Q: What does r2SCAN+U give for Co1 Fe4 O8 Zn1 (R3m, #160)?
A: The G-modulus is 73 GPa and the Young's modulus is 193 GPa.
Measurements on Co0.5Zn0.5Fe2O4 (alloy, Fd-3m) find a Young's modulus of 164 GPa (polycrystal, sintered, measured density 5.19 g/cm3).

Q: What does DFT (LDA) give for rock-salt TiC?
A: The G-modulus is 198 GPa and the Young's modulus is 482 GPa.
Experimentally, it has a shear modulus of 188 GPa (isotropic average) and a Young's modulus of 450 GPa (fibre).

Q: What does DFT (r2SCAN) give for Ir3 O8 Ru1 (Immm, #71)?
A: The G-modulus is 108 GPa and the Young's modulus is 288 GPa.

Q: What does DFT (r2SCAN) give for Ge2 N6 Sr5 (C2/c, #15)?
A: The G-modulus is 36 GPa and the Young's modulus is 94 GPa.

Task: estimate the DFT (r2SCAN) result for FeNi12Ge3 (P4/mmm).
Answer: G-modulus 99 GPa and Young's modulus 257 GPa

Q: What does r2SCAN+rVV10 give for stannite-type Cu2ZnGeTe4?
A: The G-modulus is 26 GPa and the Young's modulus is 68 GPa.

Q: What does r2SCAN+rVV10 give for AgScSe2 (P-3m1)?
A: The G-modulus is 25 GPa and the Young's modulus is 67 GPa.

Task: estimate the r2SCAN+rVV10 result for K2Ti2O5 (C2/m).
Answer: G-modulus 35 GPa and Young's modulus 89 GPa

Q: What does DFT-PBEsol give for Ta4GaC3 (P63/mmc)?
A: The G-modulus is 159 GPa and the Young's modulus is 395 GPa.

Q: What does DFT (r2SCAN) give for Cu1 Ga5 Sc1 (P4/mmm, #123)?
A: The G-modulus is 31 GPa and the Young's modulus is 82 GPa.

Q: What does DFT (r2SCAN) give for Mg2 Si2 Th1 (P4/mmm, #123)?
A: The G-modulus is 60 GPa and the Young's modulus is 146 GPa.

Q: What does DFT (r2SCAN) give for Sr5Cu2N4 (P4/ncc)?
A: The G-modulus is 27 GPa and the Young's modulus is 70 GPa.